Computed values

Task: estimate the DFT (PBEsol) result for the (100) face of B2NP (No. 31) (12.9 Å thick film).
Answer: surface energy 0.12 J/m2

Q: What does hybrid DFT (HSE06) give for the (100) face of Au4Ti (No. 87) (12.9 Å thick film) (remark: doubtful: it includes the strain energy of another functional's geometry)?
A: The surface energy is 1.71 J/m2.

Q: What does HISS give for the (100) surface of BaS3 (Aea2) (6.8 Å film) (remark: doubtful: it includes the strain energy of another functional's geometry)?
A: The surface energy is 0.26 J/m2.

Q: What does DFT (r2SCAN) give for the (100) surface of orthorhombic YFeO3 (Pnma) (8.3 Å film) (remark: doubtful: it includes the strain energy of another functional's geometry)?
A: The surface energy is 1.22 J/m2.

Task: estimate the PET-MAD-S 1.6 (machine-learned potential) result for the (100) face of Ag3Zr4 (No. 139) (6.7 Å thick film).
Answer: surface energy 1.81 J/m2

Q: What does SevenNet-l3i5 (machine-learned potential) give for the (100) surface of SrAu2Ag2 (I4/mmm) (8.3 Å film)?
A: The surface energy is 0.65 J/m2.

Q: What does DFT (PBEsol) give for the (010) face of Mo3Ta3W2 (No. 71) (6.7 Å thick film)?
A: The surface energy is 3.29 J/m2.

Q: What does DFT-LDA give for the (100) face of NbSnTa (No. 107) (8.8 Å thick film) (remark: doubtful: it includes the strain energy of another functional's geometry)?
A: The surface energy is 2.33 J/m2.

Q: What does mBEEF give for the (100) face of FeMnSi2Y (No. 119) (5.8 Å thick film) (remark: doubtful: it includes the strain energy of another functional's geometry)?
A: The surface energy is 1.97 J/m2.

Q: What does rev-vdW-DF2 give for the (0001) face of InMg2Ru (No. 194) (8.3 Å thick film) (remark: doubtful: it includes the strain energy of another functional's geometry)?
A: The surface energy is 1.05 J/m2.

Task: estimate the DFT (PBEsol) result for the (001) surface of BaCaSb (P4/nmm) (17.6 Å film).
Answer: surface energy 0.32 J/m2

Q: What does rigid-ion Morse (force field) give for the (010) face of ordered Zr0.5Ti0.5GeO4 (No. 35) (9.8 Å thick film)?
A: The surface energy is 1.92 J/m2.

Q: What does WC give for the (110) face of Al3Zn (No. 123) (4.0 Å thick film) (remark: doubtful: it includes the strain energy of another functional's geometry)?
A: The surface energy is 1.07 J/m2.

Task: estimate the hybrid DFT (HSE06) result for the (100) face of ordered Mg0.4Zn0.6S (No. 119) (3.9 Å thick film).
Answer: surface energy 0.42 J/m2

Task: estimate the DFT (r2SCAN) result for the (11-20) surface of Ru2CoNi3 (P3m1) (7.8 Å film) (remark: doubtful: it includes the strain energy of another functional's geometry).
Answer: surface energy 2.50 J/m2

Q: What does hybrid DFT (HSE06) give for the (110) surface of PdAl4Si (I41/amd) (10.5 Å film) (remark: doubtful: it includes the strain energy of another functional's geometry)?
A: The surface energy is 1.15 J/m2.

Task: estimate the mBEEF result for the (101) face of Cu4Ni2Y (No. 139) (11.3 Å thick film) (remark: doubtful: it includes the strain energy of another functional's geometry).
Answer: surface energy 1.60 J/m2

Q: What does r²SCAN+SOC give for the (11-20) face of beta-ditantalum nitride (7.9 Å thick film) (remark: doubtful: it includes the strain energy of another functional's geometry)?
A: The surface energy is 3.38 J/m2.

Q: What does DFT (r2SCAN) give for the (100) face of NiRhTaZn (No. 119) (3.9 Å thick film)?
A: The surface energy is 2.28 J/m2.

Q: What does DFT-LDA give for the (001) face of TiV3 (No. 63) (8.4 Å thick film) (remark: doubtful: it includes the strain energy of another functional's geometry)?
A: The surface energy is 2.40 J/m2.

Task: estimate the hybrid DFT (HSE06) result for the (100) face of F3KLi2 (No. 139) (3.8 Å thick film).
Answer: surface energy 0.40 J/m2

Q: What does hybrid DFT (HSE06) give for the (10-11) face of ordered Ga0.4Al0.6 (No. 166) (7.5 Å thick film) (remark: doubtful: it includes the strain energy of another functional's geometry)?
A: The surface energy is 0.71 J/m2.

Q: What does PBEsol+D3 give for the (11-20) face of AgF2Rb (No. 166) (12.3 Å thick film) (remark: doubtful: it includes the strain energy of another functional's geometry)?
A: The surface energy is 0.23 J/m2.

Q: What does MACE-MPA-0 (machine-learned potential) give for the (100) surface of AgAl3 (Pmmn) (5.8 Å film)?
A: The surface energy is 0.81 J/m2.